Calculated properties

| Formula | Symmetry | System | Functional | Remark | Log10 of the solubility in I atoms per host atom (100 °C) | Log10 of the solubility in I atoms per host atom (400 °C) | Log10 of the solubility in I atoms per host atom (800 °C) |
|---|---|---|---|---|---|---|---|
| IrO₂ (iridium oxide) | #136 | iodine at an interstitial site (Iᵢ), in equilibrium with I2 at 1 bar, compound phases excluded | RPBE on rescaled r2SCAN geometries | not checked against measurements; the small cell strains the interstitial, raising its energy | -120.4 | -69.1 | -45.3 |
| Mo | #229 | iodine at an interstitial site (Iᵢ), in equilibrium with I2 at 1 bar, compound phases excluded | RPBE on rescaled r2SCAN geometries | not checked against measurements; the small cell strains the interstitial, raising its energy | -148.6 | -84.3 | -54.4 |
| PtAl2 | Fm-3m | interstitial I, I takes a site of Pt and pushes that atom out, under 1 bar each of HI and H2, if no compound forms | PBEsol on rescaled r2SCAN geometries | not checked against measurements; the lowest interstitial has a host atom off its site, which may take a high barrier to reach; in the undisturbed crystal it would dissolve less, bind to vacancies much more strongly and perhaps move faster | -30.1 | -18.7 | -13.4 |
| W | #223 | iodine at an interstitial site (Iᵢ), in equilibrium with I2 at 1 bar, compound phases excluded | RPBE on rescaled r2SCAN geometries | not checked against measurements; the small cell strains the interstitial, raising its energy | -163.4 | -92.7 | -59.9 |